DFT results

1. amorphous In-Ga-Zn oxide (In:Ga:Zn = 2:1:2), O atom (bonded to 1 Ga and 2 Zn; 1.93 Å from the defect) at an O vacancy (charge +2; the missing O was bonded to 1 In and 3 Zn; nearest metals Zn at 1.9 Å, Zn at 2.4 Å, Zn at 2.4 Å, In at 2.6 Å and Zn at 3.1 Å): r²SCAN (remark: not checked against measurements; a learned potential made the glass; without the cell's charged background, about 0.2 eV higher per unit of positive charge; with the core hole its sign may differ) O 1s binding energy shift in the initial-state approximation, relative to the O mean in the pristine film -0.17 eV, initial-state contribution to the O 1s binding energy shift, referenced to the same atom with no defect present -0.10 eV
2. indium gallium oxide (amorphous, 1 In per 1 Ga), O atom (bonded to 3 In and 1 Ga; 3.59 Å from the defect) at an O vacancy (charge 0; the missing O was bonded to 2 In and 2 Ga; nearest metals In at 2.0 Å, Ga at 2.0 Å, Ga at 2.4 Å, In at 2.9 Å and In at 3.4 Å): r²SCAN (remark: not checked against measurements; a learned potential made the glass; with the core hole its sign may differ) O 1s binding energy shift in the initial-state approximation, relative to the O mean in the pristine film 0.28 eV, initial-state contribution to the O 1s binding energy shift, referenced to the same atom with no defect present 0.09 eV
3. gallium zinc oxide (amorphous, 1 Ga per 2 Zn), O atom (bonded to 4 Zn; 2.97 Å from the defect) at interstitial H (charge -1; as H on metal; nearest metals Zn at 1.6 Å, Zn at 1.7 Å, Ga at 2.7 Å, Zn at 3.0 Å and Ga at 3.5 Å): r²SCAN (remark: not checked against measurements; a learned potential made the glass; usually not the lowest form at this charge; includes a lasting rearrangement of the glass; without the cell's charged background, about 0.2 eV higher per unit of positive charge; with the core hole its sign may differ) O 1s binding energy shift in the initial-state approximation, relative to the O mean in the pristine film -0.07 eV, initial-state contribution to the O 1s binding energy shift, referenced to the same atom with no defect present 0.16 eV
4. amorphous In-Ga-Zn oxide (In:Ga:Zn = 10:1:1), O atom (bonded to 1 In and 3 Zn; to 2 In and 2 Zn without the defect; 3.12 Å from the defect) at an O vacancy holding one H (charge -1; as H on metal; the missing O was bonded to 4 In; nearest metals In at 2.0 Å, In at 2.4 Å, Zn at 2.6 Å, In at 2.8 Å and In at 2.8 Å): r²SCAN (remark: not checked against measurements; a learned potential made the glass; it may ionize in a larger cell; metals trap two of the electrons, and in HSE06 such forms are almost never as stable as charge +1; includes a lasting rearrangement of the glass; without the cell's charged background, about 0.2 eV higher per unit of positive charge; with the core hole its sign may differ) O 1s binding energy shift in the initial-state approximation, relative to the O mean in the pristine film 0.32 eV, initial-state contribution to the O 1s binding energy shift, referenced to the same atom with no defect present 0.35 eV
5. a-InGaZnO (In:Ga:Zn = 1:4:1), O atom (bonded to 1 In, 1 Ga and 1 Zn; 3.14 Å from the defect) at interstitial H (charge -1; as a hydroxyl; nearest metals Zn at 2.3 Å, Ga at 2.3 Å, In at 2.5 Å, Ga at 2.8 Å and Ga at 3.0 Å): r²SCAN (remark: not checked against measurements; a learned potential made the glass; metals trap two of the electrons, and in HSE06 such forms are almost never as stable as charge +1; without the cell's charged background, about 0.2 eV higher per unit of positive charge; with the core hole its sign may differ) O 1s binding energy shift in the initial-state approximation, relative to the O mean in the pristine film -0.02 eV, initial-state contribution to the O 1s binding energy shift, referenced to the same atom with no defect present -0.17 eV
6. indium gallium oxide (amorphous, 3 In per 1 Ga), O atom (bonded to 4 In; 3.12 Å from the defect) at interstitial H (charge +1; as a hydroxyl; nearest metals Ga at 2.5 Å, In at 2.5 Å, In at 2.6 Å, In at 2.6 Å and In at 3.1 Å): r²SCAN (remark: not checked against measurements; a learned potential made the glass; without the cell's charged background, about 0.2 eV higher per unit of positive charge; with the core hole its sign may differ) O 1s binding energy shift in the initial-state approximation, relative to the O mean in the pristine film -0.44 eV, initial-state contribution to the O 1s binding energy shift, referenced to the same atom with no defect present -0.05 eV
7. amorphous Ga-Zn oxide (Ga:Zn = 1:5), O atom (bonded to 4 Zn; 3.30 Å from the defect) at an O vacancy holding two H (charge 0; as two H on metals; the missing O was bonded to 4 Zn; nearest metals Zn at 2.0 Å, Zn at 2.1 Å, Zn at 2.4 Å, Zn at 2.8 Å and Zn at 2.9 Å): r²SCAN (remark: not checked against measurements; a learned potential made the glass; includes a lasting rearrangement of the glass; with the core hole its sign may differ) O 1s binding energy shift in the initial-state approximation, relative to the O mean in the pristine film 0.36 eV, initial-state contribution to the O 1s binding energy shift, referenced to the same atom with no defect present 0.28 eV
8. indium zinc oxide (amorphous, 2 In per 1 Zn), O atom (bonded to 4 In and 1 Zn; to 4 In without the defect; 3.98 Å from the defect) at interstitial H (charge -1; as a hydroxyl; nearest metals Zn at 2.5 Å, Zn at 2.7 Å, In at 2.7 Å, In at 3.0 Å and In at 3.0 Å): r²SCAN (remark: not checked against measurements; a learned potential made the glass; the structure isn't a minimum in HSE06; it may ionize in a larger cell; metals trap two of the electrons, and in HSE06 such forms are almost never as stable as charge +1; includes a lasting rearrangement of the glass; without the cell's charged background, about 0.2 eV higher per unit of positive charge; with the core hole its sign may differ) O 1s binding energy shift in the initial-state approximation, relative to the O mean in the pristine film 0.24 eV, initial-state contribution to the O 1s binding energy shift, referenced to the same atom with no defect present 0.49 eV
9. a-InGaZnO (In:Ga:Zn = 4:1:1), O atom (bonded to 4 In; 3.24 Å from the defect) at an O vacancy (charge +2; the missing O was bonded to 4 In; nearest metals In at 2.2 Å, In at 2.4 Å, In at 2.5 Å, In at 2.7 Å and In at 3.6 Å): r²SCAN (remark: not checked against measurements; a learned potential made the glass; without the cell's charged background, about 0.2 eV higher per unit of positive charge; with the core hole its sign may differ) O 1s binding energy shift in the initial-state approximation, relative to the O mean in the pristine film 0.46 eV, initial-state contribution to the O 1s binding energy shift, referenced to the same atom with no defect present 0.15 eV
10. amorphous In-Ga-Zn oxide (In:Ga:Zn = 1:2:1), O atom (bonded to 1 In and 2 Ga; 2.72 Å from the defect) at an O vacancy holding one H (charge +1; as H on metal; the missing O was bonded to 2 In, 1 Ga and 1 Zn; nearest metals Zn at 2.0 Å, In at 2.2 Å, In at 2.3 Å, Ga at 2.5 Å and In at 3.3 Å): r²SCAN (remark: not checked against measurements; a learned potential made the glass; without the cell's charged background, about 0.2 eV higher per unit of positive charge; with the core hole its sign may differ) O 1s binding energy shift in the initial-state approximation, relative to the O mean in the pristine film 0.44 eV, initial-state contribution to the O 1s binding energy shift, referenced to the same atom with no defect present 0.36 eV
11. indium gallium oxide (amorphous, 1 In per 5 Ga), O atom (neighbours Ga at 1.77 Å (which has 4 O), Ga at 1.82 Å (3 O); 2.96 Å from the defect) at an O vacancy (charge 0; the missing O was bonded to 3 Ga; nearest metals Ga at 1.5 Å, Ga at 1.5 Å, Ga at 3.4 Å, Ga at 3.7 Å and Ga at 3.7 Å): r²SCAN (remark: not checked against measurements; a learned potential made the glass; includes a lasting rearrangement of the glass; with the core hole its sign may differ) O 1s binding energy shift in the initial-state approximation, relative to the O mean in the pristine film -1.29 eV, initial-state contribution to the O 1s binding energy shift, referenced to the same atom with no defect present -1.10 eV
12. a-InGaZnO (In:Ga:Zn = 3:1:2), O atom (bonded to 3 In and 1 Zn; 2.65 Å from the defect) at an O vacancy (charge +2; the missing O was bonded to 2 In and 1 Zn; nearest metals Zn at 2.2 Å, In at 2.3 Å, In at 2.4 Å, Zn at 2.7 Å and In at 3.0 Å): r²SCAN (remark: not checked against measurements; a learned potential made the glass; includes a lasting rearrangement of the glass; without the cell's charged background, about 0.2 eV higher per unit of positive charge; with the core hole its sign may differ) O 1s binding energy shift in the initial-state approximation, relative to the O mean in the pristine film 0.18 eV, initial-state contribution to the O 1s binding energy shift, referenced to the same atom with no defect present 0.23 eV
13. a-InGaZnO (In:Ga:Zn = 2:1:3), O atom (bonded to 3 In and 1 Ga; 3.93 Å from the defect) at interstitial H (charge -1; as a hydroxyl; nearest metals Zn at 2.4 Å, Ga at 2.4 Å, Zn at 2.4 Å, Zn at 2.7 Å and Ga at 3.1 Å): r²SCAN (remark: not checked against measurements; a learned potential made the glass; it may ionize in a larger cell; metals trap two of the electrons, and in HSE06 such forms are almost never as stable as charge +1; without the cell's charged background, about 0.2 eV higher per unit of positive charge; with the core hole its sign may differ) O 1s binding energy shift in the initial-state approximation, relative to the O mean in the pristine film 0.14 eV, initial-state contribution to the O 1s binding energy shift, referenced to the same atom with no defect present -0.01 eV
14. Ga2O3 with an amorphous structure, O atom (bonded to 3 Ga; 3.39 Å from the defect) at an O vacancy (charge +2; the missing O was bonded to 4 Ga; nearest metals Ga at 2.1 Å, Ga at 2.1 Å, Ga at 2.3 Å, Ga at 2.4 Å and Ga at 3.1 Å): r²SCAN (remark: not checked against measurements; a learned potential made the glass; without the cell's charged background, about 0.2 eV higher per unit of positive charge; with the core hole its sign may differ) O 1s binding energy shift in the initial-state approximation, relative to the O mean in the pristine film 0.10 eV, initial-state contribution to the O 1s binding energy shift, referenced to the same atom with no defect present 0.17 eV
15. amorphous In-Zn oxide (In:Zn = 1:5), O atom (bonded to 1 In and 3 Zn; 3.38 Å from the defect) at interstitial H (charge +1; as a hydroxyl; nearest metals Zn at 2.4 Å, Zn at 2.4 Å, Zn at 2.5 Å, In at 2.7 Å and Zn at 2.7 Å): r²SCAN (remark: not checked against measurements; a learned potential made the glass; without the cell's charged background, about 0.2 eV higher per unit of positive charge; with the core hole its sign may differ) O 1s binding energy shift in the initial-state approximation, relative to the O mean in the pristine film -0.21 eV, initial-state contribution to the O 1s binding energy shift, referenced to the same atom with no defect present 0.06 eV
16. gallium zinc oxide (amorphous, 1 Ga per 1 Zn), O atom (bonded to 2 Ga and 1 Zn; 3.62 Å from the defect) at an O vacancy (charge 0; the missing O was bonded to 4 Zn; nearest metals Zn at 1.8 Å, Zn at 1.8 Å, Zn at 1.9 Å, Zn at 3.0 Å and Ga at 3.3 Å): r²SCAN (remark: not checked against measurements; a learned potential made the glass; with the core hole its sign may differ) O 1s binding energy shift in the initial-state approximation, relative to the O mean in the pristine film 0.38 eV, initial-state contribution to the O 1s binding energy shift, referenced to the same atom with no defect present -0.14 eV
17. indium gallium oxide (amorphous, 2 In per 1 Ga), O atom (bonded to 3 In and 1 Ga; to 2 In and 1 Ga without the defect; 3.87 Å from the defect) at interstitial H (charge +1; as a hydroxyl; nearest metals In at 2.5 Å, In at 2.6 Å, Ga at 2.6 Å, In at 3.0 Å and In at 3.3 Å): r²SCAN (remark: not checked against measurements; a learned potential made the glass; without the cell's charged background, about 0.2 eV higher per unit of positive charge; with the core hole its sign may differ) O 1s binding energy shift in the initial-state approximation, relative to the O mean in the pristine film 0.14 eV, initial-state contribution to the O 1s binding energy shift, referenced to the same atom with no defect present 0.39 eV
18. gallium zinc oxide (amorphous, 2 Ga per 1 Zn), O atom (bonded to 1 Ga and 2 Zn; 3.33 Å from the defect) at interstitial H (charge -1; as a hydroxyl; nearest metals Ga at 2.4 Å, Zn at 2.5 Å, Ga at 2.7 Å, Zn at 2.8 Å and Ga at 2.9 Å): r²SCAN (remark: not checked against measurements; a learned potential made the glass; metals trap two of the electrons; includes a lasting rearrangement of the glass; without the cell's charged background, about 0.2 eV higher per unit of positive charge; with the core hole its sign may differ) O 1s binding energy shift in the initial-state approximation, relative to the O mean in the pristine film -0.56 eV, initial-state contribution to the O 1s binding energy shift, referenced to the same atom with no defect present -0.45 eV
19. a-InGaZnO (In:Ga:Zn = 3:2:1), O atom (bonded to 1 In and 2 Ga; 2.50 Å from the defect) at an O vacancy (charge +2; the missing O was bonded to 1 In and 2 Ga; nearest metals In at 1.9 Å, Ga at 2.2 Å, Ga at 2.7 Å, Ga at 3.4 Å and Ga at 3.5 Å): r²SCAN (remark: not checked against measurements; a learned potential made the glass; includes a lasting rearrangement of the glass; without the cell's charged background, about 0.2 eV higher per unit of positive charge; with the core hole its sign may differ) O 1s binding energy shift in the initial-state approximation, relative to the O mean in the pristine film -0.04 eV, initial-state contribution to the O 1s binding energy shift, referenced to the same atom with no defect present -0.03 eV
20. a-InGaZnO (In:Ga:Zn = 1:3:6), O atom (bonded to 4 Zn; 3.41 Å from the defect) at an O vacancy (charge 0; the missing O was bonded to 1 Ga and 2 Zn; nearest metals Zn at 1.3 Å, Ga at 1.6 Å, Ga at 2.8 Å, Zn at 2.9 Å and Zn at 3.4 Å): r²SCAN (remark: not checked against measurements; a learned potential made the glass; with the core hole its sign may differ) O 1s binding energy shift in the initial-state approximation, relative to the O mean in the pristine film 0.07 eV, initial-state contribution to the O 1s binding energy shift, referenced to the same atom with no defect present 0.01 eV
21. amorphous InGaZnO4 cooled from the melt at 3 K/ps, O atom (bonded to 2 Ga and 2 Zn; 3.76 Å from the defect) at interstitial H (charge +1; as a hydroxyl; nearest metals Ga at 2.2 Å, Zn at 2.4 Å, Zn at 2.4 Å, Zn at 2.5 Å and In at 2.7 Å): r²SCAN (remark: not checked against measurements; a learned potential made the glass; without the cell's charged background, about 0.2 eV higher per unit of positive charge; with the core hole its sign may differ) O 1s binding energy shift in the initial-state approximation, relative to the O mean in the pristine film 0.49 eV, initial-state contribution to the O 1s binding energy shift, referenced to the same atom with no defect present 0.46 eV
22. a-InGaZnO (In:Ga:Zn = 5:1:3), O atom (bonded to 1 In and 3 Zn; 2.97 Å from the defect) at an O vacancy holding one H (charge -1; as H on metal; the missing O was bonded to 2 In, 1 Ga and 1 Zn; nearest metals Ga at 1.8 Å, In at 2.1 Å, In at 2.2 Å, Zn at 2.2 Å and In at 3.5 Å): r²SCAN (remark: not checked against measurements; a learned potential made the glass; it may ionize in a larger cell; metals trap two of the electrons, and in HSE06 such forms are almost never as stable as charge +1; without the cell's charged background, about 0.2 eV higher per unit of positive charge; with the core hole its sign may differ) O 1s binding energy shift in the initial-state approximation, relative to the O mean in the pristine film -0.06 eV, initial-state contribution to the O 1s binding energy shift, referenced to the same atom with no defect present -0.17 eV
23. a-InGaZnO (In:Ga:Zn = 1:1:2), O atom (bonded to 1 In and 2 Zn; 2.53 Å from the defect) at an O vacancy (charge +2; the missing O was bonded to 2 In and 2 Zn; nearest metals Zn at 2.3 Å, In at 2.3 Å, In at 2.3 Å, Zn at 2.8 Å and Zn at 3.2 Å): r²SCAN (remark: not checked against measurements; a learned potential made the glass; without the cell's charged background, about 0.2 eV higher per unit of positive charge; with the core hole its sign may differ) O 1s binding energy shift in the initial-state approximation, relative to the O mean in the pristine film 0.12 eV, initial-state contribution to the O 1s binding energy shift, referenced to the same atom with no defect present 0.68 eV
24. a-InGaZnO (In:Ga:Zn = 1:3:2), O atom (bonded to 1 In, 1 Ga and 1 Zn; to 1 In, 2 Ga and 1 Zn without the defect; 3.15 Å from the defect) at an O vacancy with one H 2.1 Å away (charge -1; as H on metal; the missing O was bonded to 1 In, 1 Ga and 1 Zn; the metals nearest to the vacant site are Zn at 1.5 Å, Ga at 1.6 Å, In at 2.4 Å, Ga at 3.1 Å and Zn at 3.3 Å): r²SCAN (remark: not checked against measurements; a learned potential made the glass; the structure isn't a minimum in HSE06; metals trap two of the electrons, and in HSE06 such forms are almost never as stable as charge +1; without the cell's charged background, about 0.2 eV higher per unit of positive charge; with the core hole its sign may differ) O 1s binding energy shift in the initial-state approximation, relative to the O mean in the pristine film 0.18 eV, initial-state contribution to the O 1s binding energy shift, referenced to the same atom with no defect present 0.09 eV